Computed values

Tb2Te3 [Fddd, no. 70]
functional: r2SCAN+rVV10
electron effective mass for density of states calculations: 0.88 mₑ
effective density of states at the conduction band edge at 300 K: 2.1e+19 cm^-3
energy separation between the two lowest conduction bands: 0.00 eV
hole eff. mass: 0.48 mₑ
hole DOS mass mdh: 0.84 mₑ
Nv at 300 K: 1.9e+19 cm^-3

Cd2O5U [C2/c, no. 15]
functional: r²SCAN
electron effective mass for density of states calculations: 30 mₑ
effective density of states at the conduction band edge at 300 K: 4.1e+21 cm^-3
energy separation between the two lowest conduction bands: 0.00 eV
hole eff. mass: 2.9 mₑ
hole DOS mass mdh: 5.2 mₑ
Nv at 300 K: 3e+20 cm^-3

Na3Sr3GaAs4 [P63mc]
functional: r2SCAN+rVV10
electron effective mass for density of states calculations: 0.21 mₑ
effective density of states at the conduction band edge at 300 K: 2.4e+18 cm^-3
energy separation between the two lowest conduction bands: 0.93 eV
hole eff. mass: 0.51 mₑ
hole DOS mass mdh: 0.63 mₑ
Nv at 300 K: 1.3e+19 cm^-3

C8H34Co4N4O18P6 [P-1, no. 2]
functional: r2SCAN+rVV10
electron effective mass for density of states calculations: 22 mₑ
effective density of states at the conduction band edge at 300 K: 2.5e+21 cm^-3
gap to the next-higher conduction band in the same spin channel: 0.05 eV
hole DOS mass mdh: 21 mₑ
Nv at 300 K: 2.4e+21 cm^-3
ΔE to next VB (same spin): 0.05 eV

C12H10Cl3N2Sb [P-1, no. 2]
functional: r2SCAN+rVV10
electron effective mass for density of states calculations: 4.2 mₑ
effective density of states at the conduction band edge at 300 K: 2.1e+20 cm^-3
energy separation between the two lowest conduction bands: 0.19 eV
hole eff. mass: 8.0 mₑ
hole DOS mass mdh: 8.6 mₑ
Nv at 300 K: 6.3e+20 cm^-3

AcBrO4W [C2/m, no. 12]
functional: r²SCAN
electron effective mass for density of states calculations: 1.8 mₑ
effective density of states at the conduction band edge at 300 K: 6.1e+19 cm^-3
energy separation between the two lowest conduction bands: 0.19 eV
hole eff. mass: 1.5 mₑ
hole DOS mass mdh: 9.2 mₑ
Nv at 300 K: 7.1e+20 cm^-3

Bi2CsKPt [Pmma, no. 51]
functional: r2SCAN+rVV10
electron effective mass for density of states calculations: 0.74 mₑ
effective density of states at the conduction band edge at 300 K: 1.6e+19 cm^-3
energy separation between the two lowest conduction bands: 0.20 eV
hole eff. mass: 0.22 mₑ
hole DOS mass mdh: 0.62 mₑ
Nv at 300 K: 1.2e+19 cm^-3

C11H14O4 [P21, no. 4]
functional: r2SCAN+rVV10
electron effective mass for density of states calculations: 7.6 mₑ
effective density of states at the conduction band edge at 300 K: 5.2e+20 cm^-3
energy separation between the two lowest conduction bands: 0.00 eV
hole eff. mass: 5.7 mₑ
hole DOS mass mdh: 5.3 mₑ
Nv at 300 K: 3.1e+20 cm^-3